[HSE06] triclinic ordered Sn0.5Si0.5O2 [P-1]: calculated electronic band gap = 3.4 eV
[r2SCAN] AuIrS2 [R-3m]: bulk modulus K = 130 GPa
[Meep, on r²SCAN+U with the gap of HSE06] triclinic Ag2CuO4 [P-1]: WGP extinction ratio at 365 nm = 19.5 dB, wire-grid transmission for the passed polarisation at 365 nm = 69 %
[PBEsol] hexagonal ScZrN2 [P63/mmc]: shear modulus G = 156 GPa, E-modulus = 384 GPa